DFT results

Mg₅ZnO₆ (C2/m, #12), Al_Mg defect (site 3 of 3), 1 out of 10 by DFT (PBEsol) => substitution energy 2.15 eV